DFT results

hydroxylated bixbyite In2O3(111) surface with 3.4 bridging OH groups per nm², surface In atom (bonded to 5 O; 1.5 Å below the adsorbate-free surface's top heavy atom) beside the adsorbed product of the step O-H* + Ta(NMe2)5 → O-Ta(NMe2)4* + HNMe2, adsorbate coverage of 0.56 per nm² by HSE06 ΔSCF on r2SCAN+rVV10 geometries (remark: its lab check passed, but had no case like this; the product may have lower forms) => ΔBE(In 3d5/2) vs. the substrate peak 0.45 eV